Calculated properties

amorphous InGaZnO4 of low density (5.24 g/cm³), Ga atom (neighbours O at 1.82, 1.87, 1.88 and 1.89 Å; nearest metal Zn at 3.10 Å; 2.37 Å from the defect) at interstitial H (charge +1; as a hydroxyl; nearest metals Ga at 2.4 Å, Zn at 2.5 Å, Ga at 2.7 Å, Ga at 3.4 Å and Zn at 3.5 Å) | r2SCAN (remark: such values missed their lab check; a learned potential made the glass) | ⁷¹Ga QCC (C_Q): 11.6 MHz | η$_Q$: 0.73
amorphous In-Ga oxide (In:Ga = 1:5), Ga atom (bonded to 5 O at 1.90 to 2.03 Å), defect-free, quenched sample 1 | r2SCAN with semicore states (remark: such values missed their lab check; a learned potential made the glass) | ⁷¹Ga QCC (C_Q): -22.4 MHz